crystal & space group & system & method & WF [eV] \\
\hline
ZrWTc2 & Fm-3m & (110) surface & r2SCAN meta-GGA & 4.45 \\